| crystal | space group | system | method | calculated band gap [eV] |
|---|---|---|---|---|
| Zr3TiO8 | I-42m | +0.8% biaxial strain in the (001) plane | revM06 | 7.32 |
| ZrSi7C3Ge5 | R3m | - | DFT-HSE06 | 0.00 |
| NiAs-type TiSb | P63/mmc | - | DFT-HSE06 | 0.00 |
| CuSi | Immm | - | DFT (LDA) | 0.00 |